Simulation summary

| Crystal | Symmetry | System | Functional | Remark | Thermoelectric power at 900 K and a carrier density of 1e+18 cm⁻³ [μV K⁻¹] | Thermoelectric power at 900 K and a carrier density of 1e+19 cm⁻³ [μV K⁻¹] | Thermoelectric power at 900 K and a carrier density of 1e+20 cm⁻³ [μV K⁻¹] | Thermoelectric power at 900 K and a carrier density of 1e+21 cm⁻³ [μV K⁻¹] |
|---|---|---|---|---|---|---|---|---|
| tetragonal yttrium oxide fluoride | - | positive charge carriers (holes) | r2SCAN with spin–orbit coupling | - | 870 | 672 | 474 | 275 |
| SnAg2TeS2 | Cmc2_1 | positive charge carriers (holes) | r2SCAN with spin–orbit coupling | The undoped crystal's own electrons and holes change the coefficient by 10 μV/K or more up to 10¹⁸ per cm³ at 600 K and up to 10¹⁹ at 900 K, and the second set's often at heavier doping and lower temperature too. Those values, of which some even have their sign reversed, hang on the gap, and on giving electrons and holes the same relaxation time. r2SCAN usually makes a gap too narrow. HSE06 gives these bands a gap of 1.06 eV | -140 | 382 | 323 | 147 |
| TiSi2O6 | C2/c | electrons | HSE06 with spin–orbit coupling | The electrons are so heavy that they may hop rather than move in bands, which the calculation assumes | -863 | -665 | -466 | -268 |
| Sr2FeH6 (strontium iron hydride) | Fm-3m | electrons in the conduction band | r2SCAN with spin–orbit coupling | - | -768 | -570 | -373 | -184 |
| Mg2AlTaN4 | Pmn21 | holes | r2SCAN with spin–orbit coupling | - | 829 | 631 | 433 | 240 |
| La3TiAs5 | P63/mcm | holes | HSE06 with spin–orbit coupling | - | 24 | 24 | 23 | 18 |
| ScCuGe (scandium copper germanide) | P-62m | positive charge carriers (holes) | HSE06 with spin–orbit coupling | - | -15 | -15 | -13 | 26 |
| Sr2Zr7O16 (strontium zirconium oxide) | R-3 | electrons in the conduction band | HSE06 with spin–orbit coupling | - | -833 | -634 | -436 | -238 |